{"compound": "YGa2BN4", "space_group": "P3m1", "method": "r2SCAN", "direction-averaged hole mass mh (harmonic mean) [m₀]": 0.758}
{"compound": "K3LaI6", "space_group": "No. 225", "method": "vdW-DF-cx", "remark": "doubtful", "direction-averaged hole mass mh (harmonic mean) [m₀]": 1.335}
{"compound": "normal spinel magnesium gallium oxide", "system": "-3% biaxial strain in the (001) plane", "method": "LDA", "remark": "doubtful", "direction-averaged hole mass mh (harmonic mean) [m₀]": 1.402}
{"compound": "Al4PAs2Sb", "space_group": "R3m", "method": "LDA", "direction-averaged hole mass mh (harmonic mean) [m₀]": 0.276}
{"compound": "Sc5InN6", "space_group": "No. 12", "system": "+2% biaxial strain in the (001) plane", "method": "PBEsol", "direction-averaged hole mass mh (harmonic mean) [m₀]": 0.538, "strain energy per atom [meV/atom]": 11.09, "average in-plane normal stress (+ tensile, − compressive) [GPa]": 7.500}
{"compound": "Ga2Al5BN8", "space_group": "No. 156", "system": "on the lattice of In2Al5BN8", "method": "PBE", "direction-averaged hole mass mh (harmonic mean) [m₀]": 0.680}
{"compound": "In3AlGa2P6", "space_group": "No. 157", "system": "-1% biaxial strain in the (0001) plane", "method": "PBE+D4", "direction-averaged hole mass mh (harmonic mean) [m₀]": 0.253}
{"compound": "beta-indium(II) selenide", "space_group": "No. 194", "system": "-3% biaxial strain in the (0001) plane", "method": "PBE+D3", "direction-averaged hole mass mh (harmonic mean) [m₀]": 0.223, "strain energy per atom [meV/atom]": 13.78, "average in-plane normal stress (+ tensile, − compressive) [GPa]": -2.529, "experiment": "unstrained InSe (hexagonal): hole mass = 0.5 m_e (in the basal plane)"}
{"compound": "HfPtSn", "space_group": "F-43m", "method": "PBE", "direction-averaged hole mass mh (harmonic mean) [m₀]": 0.395}
{"compound": "Sc5InAlN7", "space_group": "No. 8", "system": "-1.6% biaxial strain in the (001) plane", "method": "r2SCAN", "direction-averaged hole mass mh (harmonic mean) [m₀]": 0.570, "strain energy per atom [meV/atom]": 9.189, "average in-plane normal stress (+ tensile, − compressive) [GPa]": -8.097}
{"compound": "caesium lithium molybdate (CsLiMoO4)", "space_group": "No. 8", "method": "PBEsol", "remark": "doubtful", "direction-averaged hole mass mh (harmonic mean) [m₀]": 7.274}
{"compound": "hafnium germanate (HfGeO4)", "space_group": "No. 113", "method": "PBE", "direction-averaged hole mass mh (harmonic mean) [m₀]": 1.954, "shear modulus (VRH average) [GPa]": 110.0, "Young's modulus (Voigt–Reuss–Hill average) [GPa]": 279.4, "C11 [GPa]": 264.6, "C12 [GPa]": 158.6}
{"compound": "GeSi2O6", "space_group": "No. 21", "system": "+1.6% biaxial strain in the (010) plane", "method": "PBE+D3(BJ)", "remark": "doubtful", "direction-averaged hole mass mh (harmonic mean) [m₀]": 2.946}
{"compound": "PbSrSn2O6", "space_group": "Fm-3m", "method": "PBE", "remark": "doubtful", "direction-averaged hole mass mh (harmonic mean) [m₀]": 1.213}
{"compound": "InGa5N6", "space_group": "Cm", "system": "+3% uniaxial strain along [100]", "method": "PBEsol", "direction-averaged hole mass mh (harmonic mean) [m₀]": 0.368, "strain energy per atom [meV/atom]": 8.076, "uniaxial stress σ (positive in tension) [GPa]": 7.300}
{"compound": "Al4N3F3", "space_group": "No. 5", "system": "-1% biaxial strain in the (001) plane", "method": "PBE", "direction-averaged hole mass mh (harmonic mean) [m₀]": 1.913, "strain energy per atom [meV/atom]": 3.136, "average in-plane normal stress (+ tensile, − compressive) [GPa]": -3.385}
{"compound": "Pb2HfSnO6", "space_group": "No. 123", "method": "r2SCAN", "remark": "doubtful", "direction-averaged hole mass mh (harmonic mean) [m₀]": 1.692}
{"compound": "yttrium orthoborate (YBO3)", "space_group": "No. 221", "method": "LDA (VWN)", "direction-averaged hole mass mh (harmonic mean) [m₀]": 0.737}
{"compound": "ordered Hf0.75Zr0.25O2", "space_group": "No. 25", "method": "r2SCAN", "remark": "doubtful", "direction-averaged hole mass mh (harmonic mean) [m₀]": 1.280}
{"compound": "K6NbAsSe8", "space_group": "No. 146", "method": "r2SCAN", "direction-averaged hole mass mh (harmonic mean) [m₀]": 1.307}
{"compound": "Rb5AgSe3", "space_group": "P-62m", "method": "PBE", "direction-averaged hole mass mh (harmonic mean) [m₀]": 2.679}
{"compound": "lanthanum scandium oxide (LaScO3)", "space_group": "No. 12", "system": "at 9 GPa", "method": "LDA", "remark": "doubtful", "direction-averaged hole mass mh (harmonic mean) [m₀]": 2.343}
{"compound": "zinc tin trioxide (ZnSnO3)", "space_group": "No. 155", "system": "started as R32", "method": "revPBE", "direction-averaged hole mass mh (harmonic mean) [m₀]": 1.708}
{"compound": "Mo2S3Se", "space_group": "P21/m", "system": "+1.5% uniaxial strain along [010]", "method": "optB88-vdW", "direction-averaged hole mass mh (harmonic mean) [m₀]": 0.739}